Si0.5Ge0.5(100)-(2×1) at 1 ML H coverage (one H on each dimer atom), band of the rock of CH3 bonded to Si (mixed with the antisymmetric Si-C stretch of CH3 bonded to Si; the 2nd highest in wavenumber of 3 such; 2 modes per cell) at the reacting site after the step Si-H* + SiMe3(NMe2) → Si-SiMe3* + HNMe2, 1.2 nm² surface cell / r2SCAN+rVV10 (remark: not checked against measurements; this method's intensities are noisy on Si and Ge, and weak ones by twofold or more; one random arrangement of the alloy; the product may have lower forms) / infrared intensity (per cell, field normal to the surface): 1.4 km/mol
bare Ru(0001), band of the antisymmetric Mo-F stretch of F bonded to Mo and Ru (one mode per cell) at the reacting site after the step MoF6 → MoF5* + F*, 1.0 nm² cell / GGA-PBEsol (remark: not checked against measurements; the product may have lower forms) / infrared intensity (per cell, field normal to the surface): 0.0 km/mol
(101) surface of α-cristobalite SiO2 with 4.9 Q³ silanols/nm², band of the symmetric Si-O stretch of O bonded to C and Si (mixed with the skeletal bend at Si bonded to C and three O; one mode per cell) at the reacting site after the step O-H* + Si(nPr)(OMe)3 → O-Si(nPr)(OMe)2* + MeOH, 1.6 nm² surface cell / GGA-PBEsol (remark: not checked against measurements; the product may have lower forms) / infrared intensity (per cell, field normal to the surface): 23 km/mol
(0001) face of beta-Si3N4 carrying 6.0 NH2 sites and 6.0 NH sites per nm², band of the antisymmetric Si-N stretch of NH bonded to two Si (one mode per cell) at the reacting site before the step N-H* + MoCl5 → N-MoCl4* + HCl, 1.5 nm² surface cell / GGA-PBEsol (remark: not checked against measurements; less sure, as it couples to atoms that were held) / infrared intensity (per cell, field normal to the surface): 2.7 km/mol
silicon (001) (clean, 2x1 reconstruction), band of the Si-Si stretch of SiH2 bonded to two Si (mixed with the motion of the slab's own bonds; Si-Si stretch of SiH2 bonded to Si; one mode per cell) at the reacting site after the step Si2H6(g) → Si2H5* + H* (at the two atoms of one dimer (bare Si and bare Si)), 2.4 nm² surface cell / GGA-PBEsol (remark: not checked against measurements; the product may have lower forms; rough, from few k-points) / infrared intensity (per cell, summed over both in-plane directions): 32 km/mol
hydroxylated monoclinic HfO2(-111), with 2.3 terminal OH and 2.3 bridging OH per nm², band of the bend of OH bonded to two Hf (the 3rd highest in wavenumber of 5 such; one mode per cell) at the reacting site before the step O-H* + O-HfCl3* → (O)2HfCl2* + HCl (earlier: HfCl4 binds at O-H and loses Cl as HCl), 1.3 nm² cell / rev-vdW-DF2 (remark: not checked against measurements) / infrared intensity (per cell, field normal to the surface): 64 km/mol
NH2/NH3-terminated AlN(0001) (3:1 ratio, all surface Al atoms capped), band of the symmetric N-H stretch of weakly hydrogen-bonded NH2 bonded to Al (6 modes per cell), 1.0 nm² surface cell / GGA-PBEsol (remark: not checked against measurements; the slab has an unscreened polarization field) / infrared intensity (per cell, field normal to the surface): 0.2 km/mol
(OH + H)/Ge(100)-(2×1) with one pair on every dimer and all pairs oriented alike along the row, band of the rock of CH3 bonded to N (the lower in wavenumber of 2 such; 3 modes per cell) at the reacting site after the step O-H* + Hf(NEtMe)4 → O-Hf(NEtMe)3* + HNEtMe, 1.3 nm² surface cell / r2SCAN+rVV10 (remark: not checked against measurements; this method's intensities are noisy on Si and Ge, and weak ones by twofold or more; the product may have lower forms) / infrared intensity (per cell, field normal to the surface): 0.2 km/mol
H/diamond(111) (one H on each outermost C), band of the antisymmetric Mo-O stretch of O bonded to Mo (one mode per cell) at the reacting site after the step C-H* + MoO2Cl2 → C-MoO2Cl* + HCl, 0.9 nm² surface cell / GGA-PBEsol (remark: not checked against measurements; the product may have lower forms; rough, from few k-points) / infrared intensity (per cell, summed over both in-plane directions): 280 km/mol
clean Si0.75Ge0.25(001)-2×1, band of the Si-H stretch of SiH bonded to Ge and two Si (one mode per cell) at the reacting site after the step SiH2Cl2(g) → SiHCl2* + H* (at the two atoms of one dimer (bare Si and bare Si)), 2.4 nm² surface cell / r2SCAN+rVV10 (remark: not checked against measurements; this method's intensities are noisy on Si and Ge, and weak ones by twofold or more; the product may have lower forms) / infrared intensity (per cell, field normal to the surface): 7.3 km/mol
hydroxylated α-Al2O3(0001) surface with 15.3 bridging OH groups per nm², band of the Si-H stretch of SiH2 bonded to Cl and O (2 modes per cell) at the reacting site after the step O-H* + SiH2Cl2 → O-SiH2Cl* + HCl, 1.4 nm² surface cell / rev-vdW-DF2 (remark: not checked against measurements; the product may have lower forms) / infrared intensity (per cell, field normal to the surface): 4.6 km/mol
OH/H2O-terminated GaN(0001) (3:1 ratio, all surface Ga atoms capped), band of the rock of OH2 bonded to Ga (3 modes per cell), 1.0 nm² surface cell / rev-vdW-DF2 (remark: not checked against measurements; the slab has an unscreened polarization field) / infrared intensity (per cell, field normal to the surface): 5.6 km/mol
fluorinated wurtzite ZnO(10-10), with 11.9 F per nm², band of the antisymmetric Zn-F stretch of F bonded to two Zn (mixed with the skeletal bend at Zn bonded to two F and two O; skeletal bend at Zn bonded to four F and O; the higher in wavenumber of 2 such; 8 modes per cell), 1.3 nm² surface cell / GGA-PBEsol (remark: not checked against measurements; rough, from few k-points) / infrared intensity (per cell, summed over both in-plane directions): 1800 km/mol
hydroxylated bixbyite In2O3(111) surface with 3.4 bridging OH/nm², band of the symmetric C-H stretch of CH3 bonded to Si (3 modes per cell) at the reacting site after the step O-H* + SiMe3(NMe2) → O-SiMe3* + HNMe2, 1.8 nm² surface cell / GGA-PBEsol (remark: not checked against measurements; the product may have lower forms) / infrared intensity (per cell, field normal to the surface): 1.9 km/mol